Calculated properties

the Σ27 (552)[1-10] symmetric tilt grain boundary in fcc Rh was studied in r²SCAN, where its shortest Rh-Rh distance equals 2.44 Å.